First-principles data

We ran r2SCAN meta-GGA on monoclinic NiNbZrSi<sub>2</sub> (C2/m) and found that its mean Bader charge (Zr) is 1.42 e, its mean Bader charge (Nb) is 0.96 e, its mean Bader charge (Ni) is -0.78 e and its mean Bader charge (Si) is -0.80 e.
We ran r2SCAN meta-GGA on the Mössbauer hyperfine parameters of 121Sb in cubic Ca<sub>6</sub>SbO<sub>8</sub> (Fm-3m) and found that its isomer shift against InSb (Sb) is -1.81 mm/s and its quadrupole coupling (Sb) is 0.00 mm/s.
When orthorhombic AlNiTa (Imma) is calculated with r2SCAN meta-GGA, the resistivity times mean free path along worst axis is 18.5 ×10⁻¹⁶ Ω m² and the spin polarisation of current is 3 %.
When hexagonal Al<sub>2</sub>Cu<sub>2</sub>Bi<sub>2</sub>S<sub>3</sub>Cl<sub>8</sub> (P6<sub>3</sub>/m) is calculated with r2SCAN+rVV10, the calculated least direct gap with spin-orbit coupling is 0.84 eV.
When WMo3Se2S6 (P3m1) is calculated with r2SCAN+rVV10, the electron density of states mass is 2.0 m_e, the effective density of conduction states at 300 K is 7e+19 per cm³, the distance to the next conduction band is 0.00 eV, the hole mass is 0.97 m_e, the hole density of states mass is 0.85 m_e and the effective density of valence states at 300 K is 2e+19 per cm³.
We ran r2SCAN meta-GGA on VCr2B2 (P4/mbm) and found that its mean Bader charge (V) is 0.89 e, its mean Bader charge (Cr) is 0.62 e and its mean Bader charge (B) is -1.06 e.
When orthorhombic rhodium monophosphide (Pnma) is calculated with r2SCAN meta-GGA, the field gradient Vzz (Rh) is -0.82 ×10²¹ V/m², the field gradient's asymmetry (Rh) is 0.20, the field gradient Vzz (P) is 4.38 ×10²¹ V/m² and the field gradient's asymmetry (P) is 0.92.
We ran r2SCAN meta-GGA on tetragonal InRu<sub>3</sub>V<sub>2</sub> (P4/mmm) (remark: metallic, and in good metals electrons carry most of the heat) and found that its electronic thermal conductivity by Wiedemann Franz at 300 K is 6.6 W/(m K), its bulk over shear modulus is 2.30, its longitudinal sound speed is 5.77 km/s, its transverse sound speed is 3.03 km/s, its mean sound speed is 3.39 km/s, its Debye temperature is 414 K and its minimum lattice thermal conductivity is 1.1 W/(m K).
When tetragonal RhCrO<sub>4</sub> (I4<sub>1</sub>md) is calculated with r2SCAN+U, the electrons per atom (filled shells, Cr 3d) is 4.0, the band centre from the Fermi level (filled shells, Cr 3d) is -3.26 eV, the electrons per atom (filled shells, Rh 4d) is 6.9, the band centre from the Fermi level (filled shells, Rh 4d) is -3.45 eV, the electrons per atom (filled shells, O 2p) is 4.8 and the band centre from the Fermi level (filled shells, O 2p) is -4.03 eV.
When monoclinic aluminum monotelluride (C2/m) is calculated with r2SCAN+rVV10 shifted to the HSE06 gap, the refractive index at 589 nm (at 29° from a) is 2.93, the refractive index at 589 nm (along b) is 3.04 and the refractive index at 589 nm (at 46° from c) is 3.08.
When rhombohedral UCe<sub>3</sub>Na<sub>3</sub>S<sub>8</sub> (R-3m) is calculated with r2SCAN+rVV10, the energy of formation is -2.00 eV per atom.
We ran r2SCAN+rVV10 on C8H8AgF3N4O3S (P-1) and found that its shear modulus is 7.4 GPa, its Young's modulus is 19.4 GPa, its Poisson ratio is 0.31, its density is 2.36 g/cm³, its hydrostatic bulk modulus is 15.6 GPa and its universal anisotropy index is 2.8.